{"compound": "Er5Mo2O12", "space_group": "C2", "method": "r2SCAN+U", "shear modulus [GPa]": 73.9, "elastic modulus (E) [GPa]": 194, "Poisson's ratio ν": 0.31, "crystallographic density Dx [g/cc]": 8.32, "bulk modulus of elasticity [GPa]": 174, "universal anisotropy index (5G_V/GR + KV/KR − 6)": 0.46}
{"compound": "Zr13Co2", "space_group": "P-1", "method": "r²SCAN", "principal component of the electric field gradient at the cobalt site [×10²¹ V/m²]": 6.66, "Co quadrupolar asymmetry parameter ηQ": 0.61, "Co quadrupolar coupling constant CQ (absolute value) [MHz]": 67.6, "maximum cobalt nuclear quadrupole resonance (NQR) frequency [MHz]": 13.9}
{"compound": "Sc12Ni5Sb", "space_group": "Immm", "method": "r²SCAN", "volume [Å^3/atom]": 20}
{"compound": "Ba3In2SnBi6", "space_group": "P-3m1", "method": "r2SCAN+rVV10", "absorption cross section per unit volume of a small sphere in water from 400 to 700 nm [μm²/μm³]": 19, "absorption cross section per unit volume of a small sphere in water from 700 to 1350 nm [μm²/μm³]": 4.5}
{"compound": "Cu2Zn7Ga2", "space_group": "C2/m", "method": "r²SCAN", "plasma energy ħω_p [eV]": 6.99, "r.m.s. Fermi speed [×10⁵ m/s]": 10.4, "λ × ρ0 [×10⁻¹⁶ Ω m²]": 11.2, "ωp,min [eV]": 6.11, "maximum Drude plasma frequency [eV]": 7.70, "resistivity × MFP along the best axis [×10⁻¹⁶ Ω m²]": 9.35}
{"compound": "AgZn2AlTe4", "space_group": "I-42m", "method": "r2SCAN+rVV10", "single-crystal elastic constant C11 [GPa]": 69.5, "single-crystal elastic constant C12 [GPa]": 41.4, "single-crystal elastic constant C13 [GPa]": 43.0, "single-crystal elastic constant C33 [GPa]": 68.2, "single-crystal elastic constant C44 [GPa]": 28.6, "single-crystal elastic constant C66 [GPa]": 28.3}
{"compound": "YPdAl3", "space_group": "Pnma", "method": "r²SCAN", "real dielectric function ε1(633 nm)": -0.71, "imaginary relative permittivity (2nk) at 633 nm": 22}
{"compound": "Pt12Ga3Ge", "space_group": "P4/mmm", "method": "r²SCAN", "plasma energy ħω_p [eV]": 3.01, "r.m.s. Fermi speed [×10⁵ m/s]": 3.14, "λ × ρ0 [×10⁻¹⁶ Ω m²]": 18.4, "ωp,min [eV]": 2.89, "maximum Drude plasma frequency [eV]": 3.07, "resistivity × MFP along the best axis [×10⁻¹⁶ Ω m²]": 17.0}